Calculations on a surface O atom (bonded to Si, and to Mo of the adsorbate; 0.4 Å below the adsorbate-free surface's top heavy atom) beside the adsorbed product of the step O-MoCl4* + HCOOH → O-MoCl3(O2CH)* + HCl (earlier: MoCl5 binds at O-H and loses Cl as HCl) on (101) face of alpha-cristobalite SiO2 carrying 4.9 hydroxyls per square nanometre as single silanols (adsorbed at an areal density of 0.61/nm²) with r²SCAN ΔSCF on r²SCAN+rVV10 geometries (remark: its lab check passed, but had no case like this; the product may have lower forms) yield a binding energy E_b of the oxygen 1s level with respect to the vacuum level of the surface without adsorbates (calibrated to one measured line) of 538.58 eV, an O 1s relative binding energy (substrate line set to zero) of 0.61 eV, an initial-state contribution to the O 1s core-level shift relative to the substrate peak of 1.92 eV and a core-hole screening contribution to the O 1s BE shift relative to the substrate signal of -1.31 eV.
With LAK on r²SCAN geometries, we obtain for a Ga atom (bonded to 4 O; 3.58 Å from the defect) at an O vacancy (charge +2; the missing O was bonded to 1 In, 1 Ga and 1 Zn; nearest metals In at 2.6 Å, Zn at 2.7 Å, Zn at 2.8 Å, Ga at 2.9 Å and In at 3.1 Å) in amorphous InGaZnO4 (cooled at 270 K/ps) (remark: such values missed their lab check; a learned potential made the glass; includes a lasting rearrangement of the glass) a ⁷¹Ga quadrupolar coupling constant C_Q of 21.1 MHz.